DFT results

Within DLPNO-CCSD(T)/CBS//B3LYP-D4 plus ωB97M-V/SMD solvation, the aqueous cleavage of the Si-O bond of Si(OH)3-OH by H2O2 (keeping its O-O bond) (explicit solvation by 3 further H2O, 1 mol dm⁻³ etchant, by an associative mechanism) (remark: this method missed its lab check; the change with temperature is unreliable) is found to have a log10 k (Eyring, per bond, k in s⁻¹, 80 °C, 1 M etchant) of -1.3.

Within HSE06, an O vacancy (charge +1; the missing O was bonded to 1 In and 2 Zn; nearest metals Zn at 1.8 Å, In at 1.8 Å, Zn at 1.9 Å, Ga at 3.5 Å and Ga at 3.7 Å) in amorphous multicomponent oxide with In, Ga and Zn cations in a mole ratio of 1:2:1 (remark: not checked against measurements; a learned potential made the glass) is found to have an energy measured from the midpoint of the two neighbouring charge states' energies (never thermodynamically stable if positive) of 0.25 eV.